Computed values

With HSE06, we obtain for a Si dangling bond (backed by three C) with added SH near the interface of SiO2 on the polar faces of 4H-SiC (model 3) (0.7 Å into the 4H-SiC from interface 1, the Si face, (0001), of 4H-SiC against SiO2) (remark: one site in one model; one charge is only metastable; a lower structure may be missing; the carrier is trapped on other atoms nearby; its depth differs with its charge; this method missed its lab check) a transition level above valence band of 4H-SiC (0/-1) of 3.47 eV.